First-principles data

| compound | symmetry | case | functional | remark | result |
|---|---|---|---|---|---|
| Ga4 O7 Sn1 | Pmn2_1, no. 31 | n-type carriers | HSE06 with spin–orbit coupling | - | Seebeck coefficient α for a doping density of 1e+18/cm³ at 300 K -460 μV/K; Seebeck coefficient α for a doping density of 1e+19/cm³ at 300 K -265 μV/K; Seebeck coefficient α for a doping density of 1e+20/cm³ at 300 K -97 μV/K; Seebeck coefficient α for a doping density of 1e+21/cm³ at 300 K -23 μV/K |
| Ba3 N7 P3 | P2/c, no. 13 | p-type conduction | HSE06 with spin–orbit coupling | - | Seebeck coefficient α for a doping density of 1e+18/cm³ at 300 K 650 μV/K; Seebeck coefficient α for a doping density of 1e+19/cm³ at 300 K 452 μV/K; Seebeck coefficient α for a doping density of 1e+20/cm³ at 300 K 256 μV/K; Seebeck coefficient α for a doping density of 1e+21/cm³ at 300 K 79 μV/K |
| TiGeO4 | P21/c | electrons | r²SCAN with spin–orbit coupling | - | Seebeck coefficient α for a doping density of 1e+18/cm³ at 300 K -550 μV/K; Seebeck coefficient α for a doping density of 1e+19/cm³ at 300 K -354 μV/K; Seebeck coefficient α for a doping density of 1e+20/cm³ at 300 K -172 μV/K; Seebeck coefficient α for a doping density of 1e+21/cm³ at 300 K -63 μV/K |
| Ba2S3 | I41md | holes | r²SCAN with spin–orbit coupling | - | Seebeck coefficient α for a doping density of 1e+18/cm³ at 300 K 639 μV/K; Seebeck coefficient α for a doping density of 1e+19/cm³ at 300 K 441 μV/K; Seebeck coefficient α for a doping density of 1e+20/cm³ at 300 K 243 μV/K; Seebeck coefficient α for a doping density of 1e+21/cm³ at 300 K 62 μV/K |
| Ag1 Ba1 La1 O3 | P2_1/m, no. 11 | n-type carriers | HSE06 with spin–orbit coupling | - | Seebeck coefficient α for a doping density of 1e+18/cm³ at 300 K -526 μV/K; Seebeck coefficient α for a doping density of 1e+19/cm³ at 300 K -330 μV/K; Seebeck coefficient α for a doping density of 1e+20/cm³ at 300 K -159 μV/K; Seebeck coefficient α for a doping density of 1e+21/cm³ at 300 K -67 μV/K |
| Ba5 P4 | Cmce, no. 64 | n-type carriers | r²SCAN with spin–orbit coupling | The undoped crystal's own electrons and holes change the coefficient by 10 μV/K or more up to 10¹⁸ per cm³ at 900 K, and the second set's often at heavier doping and lower temperature too. Those values hang on the gap, and on giving electrons and holes the same relaxation time. r2SCAN usually makes a gap too narrow. HSE06 gives these bands a gap of 1.52 eV | Seebeck coefficient α for a doping density of 1e+18/cm³ at 300 K -724 μV/K; Seebeck coefficient α for a doping density of 1e+19/cm³ at 300 K -526 μV/K; Seebeck coefficient α for a doping density of 1e+20/cm³ at 300 K -330 μV/K; Seebeck coefficient α for a doping density of 1e+21/cm³ at 300 K -144 μV/K |
| F3 Ga2 O9 P3 | P6_3/m, no. 176 | p-type conduction | HSE06 with spin–orbit coupling | The holes are so heavy that they may hop rather than move in bands, which the calculation assumes | Seebeck coefficient α for a doping density of 1e+18/cm³ at 300 K 788 μV/K; Seebeck coefficient α for a doping density of 1e+19/cm³ at 300 K 589 μV/K; Seebeck coefficient α for a doping density of 1e+20/cm³ at 300 K 391 μV/K; Seebeck coefficient α for a doping density of 1e+21/cm³ at 300 K 193 μV/K |
| SrAgAsO4 | Cmcm | electrons | r²SCAN with spin–orbit coupling | - | Seebeck coefficient α for a doping density of 1e+18/cm³ at 300 K -372 μV/K; Seebeck coefficient α for a doping density of 1e+19/cm³ at 300 K -184 μV/K; Seebeck coefficient α for a doping density of 1e+20/cm³ at 300 K -55 μV/K |
| Pb1 Se4 Tl2 Zr1 | C2/c, no. 15 | n-type carriers | r²SCAN with spin–orbit coupling | The undoped crystal's own electrons and holes change the coefficient by 10 μV/K or more up to 10¹⁸ per cm³ at 900 K, and the second set's often at heavier doping and lower temperature too. Those values hang on the gap, and on giving electrons and holes the same relaxation time. r2SCAN usually makes a gap too narrow. HSE06 gives these bands a gap of 0.82 eV | Seebeck coefficient α for a doping density of 1e+18/cm³ at 300 K -375 μV/K; Seebeck coefficient α for a doping density of 1e+19/cm³ at 300 K -187 μV/K; Seebeck coefficient α for a doping density of 1e+20/cm³ at 300 K -56 μV/K; Seebeck coefficient α for a doping density of 1e+21/cm³ at 300 K -20 μV/K |
| Cu2 Se2 Te1 Zr1 | C2/m, no. 12 | p-type conduction | r²SCAN with spin–orbit coupling | The undoped crystal's own electrons and holes change the coefficient by 10 μV/K or more up to 10¹⁸ per cm³ at 300 K, up to 10¹⁹ at 600 K and up to 10²⁰ at 900 K, and the second set's often at heavier doping and lower temperature too. Those values hang on the gap, and on giving electrons and holes the same relaxation time. r2SCAN usually makes a gap too narrow. HSE06 gives these bands a gap of 0.57 eV | Seebeck coefficient α for a doping density of 1e+18/cm³ at 300 K 368 μV/K; Seebeck coefficient α for a doping density of 1e+19/cm³ at 300 K 227 μV/K; Seebeck coefficient α for a doping density of 1e+20/cm³ at 300 K 66 μV/K |
| Cd2 Hg2 Te5 Zn1 | I-4m2, no. 119 | n-type carriers | r²SCAN with spin–orbit coupling | The undoped crystal's own electrons and holes change the coefficient by 10 μV/K or more up to 10¹⁸ per cm³ at 600 K and up to 10¹⁸ at 900 K, and the second set's often at heavier doping and lower temperature too. Those values hang on the gap, and on giving electrons and holes the same relaxation time. r2SCAN usually makes a gap too narrow. HSE06 gives these bands a gap of 0.60 eV | Seebeck coefficient α for a doping density of 1e+18/cm³ at 300 K -119 μV/K; Seebeck coefficient α for a doping density of 1e+19/cm³ at 300 K -43 μV/K |
| BiGeF5 | P1 | electrons | r²SCAN with spin–orbit coupling | - | Seebeck coefficient α for a doping density of 1e+18/cm³ at 300 K -621 μV/K; Seebeck coefficient α for a doping density of 1e+19/cm³ at 300 K -424 μV/K; Seebeck coefficient α for a doping density of 1e+20/cm³ at 300 K -235 μV/K; Seebeck coefficient α for a doping density of 1e+21/cm³ at 300 K -77 μV/K |
| Se2 Y1 | P2_1/c, no. 14 | n-type carriers | r²SCAN with spin–orbit coupling | The undoped crystal's own electrons and holes change the coefficient by 10 μV/K or more up to 10¹⁸ per cm³ at 300 K, up to 10¹⁹ at 600 K and up to 10²⁰ at 900 K, and the second set's often at heavier doping and lower temperature too. Those values, of which some even have their sign reversed, hang on the gap, and on giving electrons and holes the same relaxation time. r2SCAN usually makes a gap too narrow. HSE06 gives these bands a gap of 0.54 eV | Seebeck coefficient α for a doping density of 1e+18/cm³ at 300 K -353 μV/K; Seebeck coefficient α for a doping density of 1e+19/cm³ at 300 K -192 μV/K; Seebeck coefficient α for a doping density of 1e+20/cm³ at 300 K -50 μV/K |
| Li2 O4 Te1 | P4_122, no. 91 | p-type conduction | HSE06 with spin–orbit coupling | The holes are so heavy that they may hop rather than move in bands, which the calculation assumes | Seebeck coefficient α for a doping density of 1e+18/cm³ at 300 K 762 μV/K; Seebeck coefficient α for a doping density of 1e+19/cm³ at 300 K 563 μV/K; Seebeck coefficient α for a doping density of 1e+20/cm³ at 300 K 366 μV/K; Seebeck coefficient α for a doping density of 1e+21/cm³ at 300 K 176 μV/K |
| Ca5Si3 | I4/mcm | holes | r²SCAN with spin–orbit coupling | The undoped crystal's own electrons and holes change the coefficient by 10 μV/K or more up to 10²¹ per cm³ at 300 K, up to 10²¹ at 600 K and up to 10²¹ at 900 K, and the second set's often at heavier doping and lower temperature too. Those values, of which some even have their sign reversed, hang on the overlap, and on giving electrons and holes the same relaxation time. r2SCAN can close a real gap. HSE06 gives these bands no gap | Seebeck coefficient α for a doping density of 1e+18/cm³ at 300 K 6 μV/K; Seebeck coefficient α for a doping density of 1e+19/cm³ at 300 K 7 μV/K; Seebeck coefficient α for a doping density of 1e+20/cm³ at 300 K 18 μV/K; Seebeck coefficient α for a doping density of 1e+21/cm³ at 300 K 56 μV/K |
| I3 Y1 | R-3, no. 148 | p-type conduction | r²SCAN with spin–orbit coupling | - | Seebeck coefficient α for a doping density of 1e+18/cm³ at 300 K 504 μV/K; Seebeck coefficient α for a doping density of 1e+19/cm³ at 300 K 311 μV/K; Seebeck coefficient α for a doping density of 1e+20/cm³ at 300 K 152 μV/K; Seebeck coefficient α for a doping density of 1e+21/cm³ at 300 K 52 μV/K |
| O2 Sr1 | C2/c, no. 15 | n-type carriers | HSE06 with spin–orbit coupling | - | Seebeck coefficient α for a doping density of 1e+18/cm³ at 300 K -579 μV/K; Seebeck coefficient α for a doping density of 1e+19/cm³ at 300 K -381 μV/K; Seebeck coefficient α for a doping density of 1e+20/cm³ at 300 K -188 μV/K; Seebeck coefficient α for a doping density of 1e+21/cm³ at 300 K -50 μV/K |
| tetragonal β-Bi2O3 | - | n-type carriers | HSE06 with spin–orbit coupling | - | Seebeck coefficient α for a doping density of 1e+18/cm³ at 300 K -367 μV/K; Seebeck coefficient α for a doping density of 1e+19/cm³ at 300 K -178 μV/K; Seebeck coefficient α for a doping density of 1e+20/cm³ at 300 K -52 μV/K |
| Li3 O6 Sb1 Zn2 | C2/m, no. 12 | p-type conduction | HSE06 with spin–orbit coupling | - | Seebeck coefficient α for a doping density of 1e+18/cm³ at 300 K 711 μV/K; Seebeck coefficient α for a doping density of 1e+19/cm³ at 300 K 514 μV/K; Seebeck coefficient α for a doping density of 1e+20/cm³ at 300 K 320 μV/K; Seebeck coefficient α for a doping density of 1e+21/cm³ at 300 K 156 μV/K |
| Ga2 Sn1 Te1 | I-42d, no. 122 | p-type conduction | r²SCAN with spin–orbit coupling | The undoped crystal's own electrons and holes change the coefficient by 10 μV/K or more up to 10¹⁹ per cm³ at 600 K and up to 10¹⁹ at 900 K, and the second set's often at heavier doping and lower temperature too. Those values, of which some even have their sign reversed, hang on the gap, and on giving electrons and holes the same relaxation time. r2SCAN usually makes a gap too narrow. HSE06 gives these bands a gap of 0.56 eV | Seebeck coefficient α for a doping density of 1e+18/cm³ at 300 K 407 μV/K; Seebeck coefficient α for a doping density of 1e+19/cm³ at 300 K 221 μV/K; Seebeck coefficient α for a doping density of 1e+20/cm³ at 300 K 80 μV/K; Seebeck coefficient α for a doping density of 1e+21/cm³ at 300 K 34 μV/K |
| Ca1 Mg1 Sn1 | Pnma, no. 62 | p-type conduction | HSE06 with spin–orbit coupling | - | Seebeck coefficient α for a doping density of 1e+18/cm³ at 300 K -33 μV/K; Seebeck coefficient α for a doping density of 1e+19/cm³ at 300 K -26 μV/K; Seebeck coefficient α for a doping density of 1e+20/cm³ at 300 K 39 μV/K; Seebeck coefficient α for a doping density of 1e+21/cm³ at 300 K 22 μV/K |
| Y3GaS6 | Cmc21 | electrons | r²SCAN with spin–orbit coupling | - | Seebeck coefficient α for a doping density of 1e+18/cm³ at 300 K -594 μV/K; Seebeck coefficient α for a doping density of 1e+19/cm³ at 300 K -397 μV/K; Seebeck coefficient α for a doping density of 1e+20/cm³ at 300 K -209 μV/K; Seebeck coefficient α for a doping density of 1e+21/cm³ at 300 K -65 μV/K |
| CuIn2PS2 | I-4m2 | holes | HSE06 with spin–orbit coupling | - | Seebeck coefficient α for a doping density of 1e+18/cm³ at 300 K 517 μV/K; Seebeck coefficient α for a doping density of 1e+19/cm³ at 300 K 326 μV/K; Seebeck coefficient α for a doping density of 1e+20/cm³ at 300 K 173 μV/K; Seebeck coefficient α for a doping density of 1e+21/cm³ at 300 K 64 μV/K |
| H4 O4 P2 Sr1 | C2/c, no. 15 | n-type carriers | r²SCAN with spin–orbit coupling | - | Seebeck coefficient α for a doping density of 1e+18/cm³ at 300 K -632 μV/K; Seebeck coefficient α for a doping density of 1e+19/cm³ at 300 K -434 μV/K; Seebeck coefficient α for a doping density of 1e+20/cm³ at 300 K -243 μV/K; Seebeck coefficient α for a doping density of 1e+21/cm³ at 300 K -92 μV/K |
| Ca1 O5 Sn2 | Cmcm, no. 63 | n-type carriers | HSE06 with spin–orbit coupling | - | Seebeck coefficient α for a doping density of 1e+18/cm³ at 300 K -340 μV/K; Seebeck coefficient α for a doping density of 1e+19/cm³ at 300 K -158 μV/K; Seebeck coefficient α for a doping density of 1e+20/cm³ at 300 K -43 μV/K |
| Cd1 Mg1 S4 Zn2 | I-42m, no. 121 | n-type carriers | r²SCAN with spin–orbit coupling | - | Seebeck coefficient α for a doping density of 1e+18/cm³ at 300 K -298 μV/K; Seebeck coefficient α for a doping density of 1e+19/cm³ at 300 K -124 μV/K; Seebeck coefficient α for a doping density of 1e+20/cm³ at 300 K -33 μV/K |
| As1 O4 Sb1 | P2_1/m, no. 11 | p-type conduction | r²SCAN with spin–orbit coupling | - | Seebeck coefficient α for a doping density of 1e+18/cm³ at 300 K 641 μV/K; Seebeck coefficient α for a doping density of 1e+19/cm³ at 300 K 443 μV/K; Seebeck coefficient α for a doping density of 1e+20/cm³ at 300 K 255 μV/K; Seebeck coefficient α for a doping density of 1e+21/cm³ at 300 K 100 μV/K |
| Li4 Nb3 O12 Ta1 | R3, no. 146 | p-type conduction | r²SCAN with spin–orbit coupling | - | Seebeck coefficient α for a doping density of 1e+18/cm³ at 300 K 736 μV/K; Seebeck coefficient α for a doping density of 1e+19/cm³ at 300 K 538 μV/K; Seebeck coefficient α for a doping density of 1e+20/cm³ at 300 K 346 μV/K; Seebeck coefficient α for a doping density of 1e+21/cm³ at 300 K 184 μV/K |
| O6 Sc1 Y3 | Cmc2_1, no. 36 | p-type conduction | r²SCAN with spin–orbit coupling | - | Seebeck coefficient α for a doping density of 1e+18/cm³ at 300 K 680 μV/K; Seebeck coefficient α for a doping density of 1e+19/cm³ at 300 K 482 μV/K; Seebeck coefficient α for a doping density of 1e+20/cm³ at 300 K 283 μV/K; Seebeck coefficient α for a doping density of 1e+21/cm³ at 300 K 85 μV/K |
| Ba3 Nb2 O9 Zn1 | P-3m1, no. 164 | n-type carriers | HSE06 with spin–orbit coupling | - | Seebeck coefficient α for a doping density of 1e+18/cm³ at 300 K -508 μV/K; Seebeck coefficient α for a doping density of 1e+19/cm³ at 300 K -316 μV/K; Seebeck coefficient α for a doping density of 1e+20/cm³ at 300 K -162 μV/K; Seebeck coefficient α for a doping density of 1e+21/cm³ at 300 K -102 μV/K |
| Ba3 N6 Si2 Sr2 | C2/c, no. 15 | p-type conduction | HSE06 with spin–orbit coupling | - | Seebeck coefficient α for a doping density of 1e+18/cm³ at 300 K 605 μV/K; Seebeck coefficient α for a doping density of 1e+19/cm³ at 300 K 407 μV/K; Seebeck coefficient α for a doping density of 1e+20/cm³ at 300 K 216 μV/K; Seebeck coefficient α for a doping density of 1e+21/cm³ at 300 K 80 μV/K |
| Ba1 O3 Sn2 | C2/c, no. 15 | n-type carriers | HSE06 with spin–orbit coupling | - | Seebeck coefficient α for a doping density of 1e+18/cm³ at 300 K -577 μV/K; Seebeck coefficient α for a doping density of 1e+19/cm³ at 300 K -378 μV/K; Seebeck coefficient α for a doping density of 1e+20/cm³ at 300 K -182 μV/K; Seebeck coefficient α for a doping density of 1e+21/cm³ at 300 K -32 μV/K |